- MgSb$_{2}$O$_{6}$ (P$\bar{3}$1m), temperature: 300: Boltzmann equation in PET-MAD (on a structure that the potential relaxed and DFT didn't) MFP below which phonons contribute 50% of κ$_{lat}$ at 300 K (ML potential, BTE) 44.9 nm
- Ba$_{2}$SiTe$_{4}$ (P2$_{1}$/m): r²SCAN+rVV10 crystallographic density D$_{x}$ 5.20 g/cm^3, energy above the convex hull of competing phases 3 meV/atom, cohesion energy 4.04 eV/atom [observed: density = 5.22 g/cm³ (monoclinic)]